Simulation summary

With GGA-PBEsol, we obtain for Nb2CoCuSn2 intermetallic (P3m1) (+4.5% [1-100] uniaxial strain) a mean transverse strain of -2.693 %.